r2SCAN+rVV10 run on Sb2S3 (P21/m) finished: formation energy per atom = -0.3 eV atom⁻¹ [observed: Sb2S3 (Pnma): formation enthalpy -35.7 kcal/mol (291 K)]
r²SCAN run on LiAgSe (P4/nmm) finished: calculated density = 5.47 g cm⁻³, ΔE vs. competing phases = 18 meV atom⁻¹, atomisation energy per atom = 3.09 eV atom⁻¹
r²SCAN run on ScRh3B (Pm) (remark: the magnetic order is undecided) finished: magnetic moment per atom = 0.0 Bohr magnetons per atom
PBE run on KMnMoF6 (potassium manganese molybdenum fluoride) (F-43m) finished: volume = 16 Å³ per atom
r2SCAN+rVV10 run on LiBC2N4 (I-42d) finished: formation energy per atom = -0.4 eV atom⁻¹
r2SCAN+rVV10 run on Li6LaGe2 (lithium lanthanum germanide) (P-3m1) finished: calculated density = 3.05 g cm⁻³, ΔE vs. competing phases = 45 meV atom⁻¹, atomisation energy per atom = 2.85 eV atom⁻¹, DOS at the Fermi level = 0.40 per eV per atom
PBE run on CuCr2B2O10 (C2) finished: volume = 14 Å³ per atom
r²SCAN run on RbAcTi2O6 (C2221) finished: formation energy per atom = -3.2 eV atom⁻¹
r²SCAN run on Na-In-Bi compound NaInBi2 (P4/mmm) finished: calculated density = 7.98 g cm⁻³, atomisation energy per atom = 2.17 eV atom⁻¹, DOS at the Fermi level = 0.41 per eV per atom
r²SCAN run on ThMn2SiC (Cmcm) finished: volume = 16 Å³ per atom
PBEsol+DMFT at 600 K, paramagnetic run on Fe3O4 (iron oxide) (Imma), double counting: following, kelvin: 600 (remark: probably too wide) finished: DMFT band gap in the paramagnetic phase = 4.0 eV
an independent-particle absorption spectrum (r2SCAN+D4, shifted to HSE06's gap) run on rhombohedral Sb2Te3 (R-3m), gap: HSE06, wavelength: 589, thickness: 500 finished: calculated energy of the absorption threshold above the fundamental gap = 0.15 eV, variation of the optical absorption onset with polarisation = 0.03 eV, absorption coefficient at 589 nm = 116.67 per μm, photovoltaic efficiency limit for an absorber thickness of 500 nm = 13.0 %, refractive index at a wavelength of 589 nm = 5.81, Δn at 589 nm = 2.386 [observed: refractive index 9 (trigonal)]
r²SCAN run on PbGeF8 (C2/m) finished: reaction energy for F2 evolution = 1.46 eV per molecule, mass of F2 liberated in step 1 per unit mass of starting material = 8.8 %
r2SCAN+rVV10 run on CsMnSe2 (cesium manganese selenide) (I-4m2) finished: largest atomic magnetic moment = 3.93 μ_B, saturation magnetisation μ_0M_s = 0.39 T, Fermi-level spin polarization magnitude = 100 %, energy change from FM to the most stable non-FM ordering = 18 meV per magnetic atom
r²SCAN run on V2Mo3Zn8Al7 (I4/mmm) finished: formation energy per atom = -0.2 eV atom⁻¹
HSE06 run on KPtP (potassium platinum phosphide) (P213) finished: calculated VBM–CBM gap = 0.0 eV